{"formula": "MnNiSe2O8", "sg": "P-3m1", "xc": "MS2", "remark": "not the ground state", "magnetic moment [Bohr magnetons per atom]": 0.6}
{"formula": "CoInSc2", "sg": "P4/mmm", "xc": "PBEsol+SOC", "remark": "doubtful", "magnetic moment [Bohr magnetons per atom]": 0.2}
{"formula": "F4ORe", "sg": "C2/c", "xc": "HISS", "magnetic moment [Bohr magnetons per atom]": 0.2}
{"formula": "Cl6InMgTi", "sg": "P312", "xc": "optB86b-vdW", "magnetic moment [Bohr magnetons per atom]": 0.1}
{"formula": "Co2NbPt", "sg": "Fm-3m", "xc": "DFT-HSE06", "magnetic moment [Bohr magnetons per atom]": 0.9}
{"formula": "F6Li2Mo", "sg": "P312", "case": "-1% equibiaxial strain in (0001)", "xc": "DFT (LDA)", "magnetic moment [Bohr magnetons per atom]": 0.2}
{"formula": "DyLi3", "sg": "Fm-3m", "xc": "rMS-RPBEl", "remark": "doubtful: the run may have ended in a false, metastable or unconverged electronic or spin state", "magnetic moment [Bohr magnetons per atom]": 1.3}
{"formula": "MnPd7", "sg": "Cmmm", "xc": "DFT-r2SCAN", "magnetic moment [Bohr magnetons per atom]": 0.8}